Simulation summary

## clean Cu(111) surface, HfCl4 adsorbed on a full inhibitor layer of butyl(dimethylamino)dimethylsilane (bound by SiMe2(nBu)(NMe2) → SiC8H20N* + ½ H2; 1.3 per nm²), 1.48 nm² cell
rev-vdW-DF2//r2SCAN+rVV10 results
remark: not checked against measurements; it binds more strongly between the inhibitors
E_ads of the molecule (negative = bound): -0.50 eV

## a-Si2N2O with NH2, OH and NH surface densities of 1.7, 3.4 and 3.4 nm⁻², tetrakis(ethylmethylamido)hafnium adsorbed, 1.18 nm² cell
r2SCAN+rVV10 results
remark: not checked against measurements; crowded by its periodic images; one patch of a glass that a learned potential made; the slab has a lower form
E_ads of the molecule (negative = bound): -1.35 eV

## clean Mo(110) surface, acetic acid adsorbed, 1.12 nm² cell
optB88-vdW//r2SCAN+rVV10 results
remark: not checked against measurements; the adsorbed molecule has a nearly broken bond
E_ads of the molecule (negative = bound): -1.72 eV

## amorphous Al2O3 with 7.2 OH per nm², bis(tert-butylimido)bis(dimethylamido)molybdenum adsorbed on a full inhibitor layer of bis(dimethylamino)dimethylsilane (bound by SiMe2(NMe2)2 + H* → SiC4H12N* + C2H7N; 1.8 per nm²), less one molecule per cell,, 1.11 nm² cell
optB88-vdW//r2SCAN+rVV10 results
remark: not checked against measurements; crowded by its periodic images; it binds more strongly between the inhibitors; one patch of a glass that a learned potential made; the slab has a lower form
E_ads of the molecule (negative = bound): -1.63 eV

## α-cristobalite SiO2(101) at a coverage of 4.9 Cl nm⁻², (dimethylamino)trimethylsilane adsorbed, 1.63 nm² cell
optB88-vdW//r2SCAN+rVV10 results
remark: not checked against measurements
E_ads of the molecule (negative = bound): -0.58 eV

## Si(100)-(2×1), with one H on each dimer atom, tricarbonyl(trimethylenemethane)ruthenium adsorbed on a full inhibitor layer of butylphosphonic acid (bound by BuPO3H2 + H* → PC4H10O3* + H2; 5.1 per nm²), less one molecule per cell,, 1.18 nm² cell
optB88-vdW//r2SCAN+rVV10 results
remark: not checked against measurements
E_ads of the molecule (negative = bound): -0.79 eV

## clean Ru(0001) surface, dichlorobis(cyclopentadienyl)hafnium adsorbed on a full inhibitor layer of butanethiol (bound by BuSH → C4H9S* + ½ H2; 5.7 per nm²), 1.57 nm² cell
optB88-vdW//r2SCAN+rVV10 results
remark: not checked against measurements
E_ads of the molecule (negative = bound): -0.71 eV

## clean W(110) surface, MoCl5 adsorbed on a full inhibitor layer of iodoethane (bound by EtI → C2H4* + I* + ½ H2; 2.7 per nm²), 1.48 nm² cell
optB88-vdW//r2SCAN+rVV10 results
remark: not checked against measurements; it binds more strongly between the inhibitors; the adsorbed precursor is ionized, so this holds only at about one per cell
E_ads of the molecule (negative = bound): -1.58 eV

## hydroxylated monoclinic ZrO2(-111), with 4.5 bridging OH per nm², MoO2Cl2 adsorbed on a full inhibitor layer of acetic acid (bound by AcOH + OH* → C2H3O2* + H2O; 4.5 per nm²), less one molecule per cell,, 1.33 nm² cell
rev-vdW-DF2//r2SCAN+rVV10 results
remark: not checked against measurements; includes a rearrangement of the surface
E_ads of the molecule (negative = bound): -1.66 eV

## β-Si3N4(0001) with 6.0 OH and 6.0 NH per nm², tricarbonyl(trimethylenemethane)ruthenium adsorbed on a full inhibitor layer of bis(dimethylamino)dimethylsilane (bound by SiMe2(NMe2)2 + H* → SiC4H12N* + C2H7N; 2.0 per nm²), less one molecule per cell,, 1.50 nm² cell
rev-vdW-DF2//r2SCAN+rVV10 results
remark: not checked against measurements; the slab has a lower form
E_ads of the molecule (negative = bound): -0.65 eV

## bare (001) face of TiSi2 in the C54 structure (Strukturbericht notation), tetrakis(dimethylamido)hafnium adsorbed, 1.57 nm² cell
rev-vdW-DF2//r2SCAN+rVV10 results
remark: not checked against measurements; the slab has a lower form
E_ads of the molecule (negative = bound): -3.19 eV

## clean Co(0001) surface, MoO2Cl2 adsorbed on a full inhibitor layer of acetylacetone (enol) (bound by Hacac → C5H7O2* + ½ H2; 2.7 per nm²), less one molecule per cell,, 1.47 nm² cell
rev-vdW-DF2//r2SCAN+rVV10 results
remark: not checked against measurements
E_ads of the molecule (negative = bound): -2.04 eV